Computed values

SevenNet-0 (machine-learned potential) predicts that Fe₅Ge₂ (Ibam) ((001) plane strained biaxially by +1%) has an energy relative to the unstrained cell of 1.147 meV/atom and a mean in-plane stress, positive in tension of 1.464 GPa.

HSE06 predicts that SrAg₆Sn₂ (P4/mmm) has a density of states within about 0.2 eV of the Fermi level of 0.252 states/eV per atom.

LDA predicts that PbSiP₂ (P3m1) ((0001) plane strained biaxially by -4.5%, remaining dimensions unchanged) has a density of states within about 0.2 eV of the Fermi level of 0.318 states/eV per atom and a mean Fermi velocity of 3.605 10⁵ m/s.

r2SCAN predicts that PdSnF₆ (R3̄m) has an energy of formation of -1.81 eV/atom.

OFR2 predicts that IrPtNi₄Al₆ (I4mm) has a density of states within about 0.4 eV of the Fermi level of 0.430 states/eV per atom.

GW (G₀W₀@PBEsol) gives Sr₂OTe (P4/nmm) (at 4 GPa) a computed smallest direct gap of 2.954 eV and a median energy of the optical transitions of 7.049 eV.

SevenNet-0 (machine-learned potential) gives NdCuO₃ (Pm3̄m) an energy of formation of -1.92 eV/atom.

r2SCAN gives NiAl4 (I4/m) (+1.2% biaxial strain in the (001) plane) a strain normal to the (001) plane of -1.127 %.

PBEsol predicts that La₃CuSnSe₇ (P6₃) ((0001) plane strained biaxially by +2%) has a computed smallest direct gap of 1.355 eV.

r2SCAN gives Hf3TiO8 (I-42m) a volume of 10.9 Å³/atom.

MACE-MPA-0 (machine-learned potential) gives Y₃PS₂ (C2/m) (ordered, space group Immm) a volume of 21.8 Å³/atom.

PET-OMAD-S (machine-learned potential) gives Nb₂V₃Mo (R3̄m) ((0001) plane strained biaxially by -1%) an energy relative to the unstrained cell of 1.807 meV/atom and a mean in-plane stress, positive in tension of -1.854 GPa.

optB88-vdW gives PF₃ (trifluorophosphine) (Ama2) a volume of 17.0 Å³/atom.

PET-MAD-S 1.6 (machine-learned potential) gives V₂MoSe₆ (P1) (ordered, space group P1) (remark: doubtful: it includes the strain energy of another functional's geometry) an energy relative to the C2/m order of 5.840 meV/atom.

HSE12 gives ordered Hf₀.₂Ti₀.₈S₂ (P3̄m1) a computed band gap of 1.09 eV.

r2SCAN gives Cs2MnF5 (P4/mmm) (+1.5% biaxial strain in the (001) plane) (remark: not the ground state) a largest spin moment on one atom of 3.305 μB.

r2SCAN gives CdHg2ZnS4 (P1) a volume of 24.1 Å³/atom.

SevenNet-l3i5 (machine-learned potential) predicts that RhNiCu₂Al₄ (Immm) has a shear modulus (Hill average) of 26.25 GPa, a Young's modulus (Hill average) of 74.10 GPa, a highest zone-centre vibration of the computed cell of 356.9 cm⁻¹, an energy relative to the Amm2 order of -0.394 meV/atom, a Poisson's ratio (Hill average) of 0.411 and a longitudinal speed of sound in a polycrystal of 5.258 km/s.

HSE06 predicts that In₃Al₂Sb₃As₂ (Cm) (at 0.5 GPa) has a computed band gap of 0.86 eV.

PBEsol predicts that Cd₄SnSe₅ (R3̄m) has a volume of 23.1 Å³/atom.

rVV10 predicts that SnGeSe2 (P4/mmm) has a bulk modulus of 52 GPa.

Experimentally, ZnS (sphalerite, F-43m) at ambient pressure has a band gap of 3.7 eV (0 K). HSE06 predicts that ZnS (zinc sulphide) (P6₃mc) (at 10 GPa) has a computed band gap of 3.91 eV.

LDA predicts that Ag₇Mg (Fmmm) (remark: doubtful: it includes the strain energy of another functional's geometry) has an energy of formation of -0.06 eV/atom.

HSE06+D3(BJ) predicts that C₂₄Cl₁₆N₂ (P2₁/c) (remark: doubtful: it includes the strain energy of another functional's geometry) has an energy of formation of 0.02 eV/atom.

PBEsol gives ordered Ta₀.₅Nb₀.₅W (Pmmm) a lowest optical phonon at the zone centre (negative if imaginary) of 143.3 cm⁻¹.

PBEsol gives Ga₅N₄P (I4̄m2) ((001) plane strained biaxially by +1%) a density of states within about 0.2 eV of the Fermi level of 0.047 states/eV per atom, an energy relative to the unstrained cell of 1.464 meV/atom and a mean in-plane stress, positive in tension of 1.990 GPa.

BEEF-vdW predicts that Mg3Pt2Ga4 (C2/m) has a volume of 17.5 Å³/atom.

As measured, MgWO4 (P2/c) has a formation enthalpy of -366.3 kcal/mol, or -2.647 eV/atom (298 K). r2SCAN+rVV10 gives wolframite-type MgWO4 (P2/c) (remark: doubtful: it includes the strain energy of another functional's geometry) an energy of formation of -2.69 eV/atom.

HSE06 gives FeSbTe (P2₁/c) (ε_[100] = +2.25%, uniaxial) (remark: doubtful) a mean electron mass of 0.95 m_e.

MS2 predicts that LaNiSb2 (P4/nmm) (remark: doubtful: it includes the strain energy of another functional's geometry) has an energy of formation of -0.82 eV/atom.

r2SCAN predicts that Ca₃Y (Cmmm) (at 6 GPa) has a lattice constant a of 3.914 Å, a lattice constant b of 5.670 Å, a lattice constant c of 11.63 Å, a density of 2.691 g/cm³, a mean distance to the nearest neighbour of 3.445 Å and a shortest distance from Ca to its first shell of neighbours of 3.445 Å.

r2SCAN+rVV10 predicts that HfIrNi (Cmcm) has a volume of 15.4 Å³/atom.